S1 Se1 Te2 Zr2 in No. 156, at the lattice parameters of Mo2SSeTe2; r2SCAN+D3(BJ); average nearest-neighbor distance ⟨d_NN⟩ 2.718 Å; avg. NN distance at the Zr site (6 neighbors) 2.729 Å